First-principles data

At the PBEsol level, SiSn (space group Cc, monoclinic) shows a ⟨dNN⟩ (Sn site, 4-fold coordination) of 2.701 angstrom.